Calculations on the band of the free O-H stretch of hydrogen-bonded OH2 bonded to Mg (one mode per cell) at the reacting site before the step Mg-O-H* + Hf(NMe2)4 → Mg-O-Hf(NMe2)3* + HNMe2 (earlier: MgCp2 binds at O-H and loses Cp as CpH, then H2O replaces the grafted group's Cp with OH, releasing CpH) on alpha-cristobalite SiO₂ (101) surface carrying 4.9 × 10¹⁴ single silanols/cm² (simulation cell of 1.6 nm²) with PBEsol (remark: not checked against measurements; other bonds also changed, which the equation doesn't show; rough, from few k-points) yield an in-plane infrared intensity Ix + Iy per cell of 71 km/mol.

Calculations on W on Hf's site next to a vacancy of Hf in monoclinic HfO2 (P21/c) (net spin 1 μB at charge -1 and 0 μB at charge -2) with r2SCAN (remark: one charge is never the lowest (negative U); the host also self-traps holes; such energies were too low in their lab check) yield an E_abs for hole photoemission to the valence band from q = -1 (vertical) of 2.16 eV.